DFT results

According to HSE06, the Ca_Al-C_O associate in alpha-alumina [R-3c] (charge 0, spin 1/2, about C1 symmetry, nucleus: O with 4 Al at 1.85 to 1.96 Å, 2.58 Å from the atom with the most spin) (remark: this charge is never the stable one) has a net p-electron spin within the atom's projector augmented-wave sphere of 0.033 electrons.

According to DD-PBE0 on HSE06 geometries, the Zn_Sn-Al_Sn associate in cassiterite (tin dioxide) (charge -2, spin 1/2, about Cs symmetry, nucleus: Sn with 6 O at 1.99 to 2.15 Å, 2.15 Å from the atom with the most spin) (remark: the isotropic part lacks core polarization) has an isotropic component of the tin-119 hyperfine tensor of 160 MHz and a ¹¹⁹Sn dipolar hyperfine coupling T (A∥ = a_iso + 2T) of 8.03 MHz.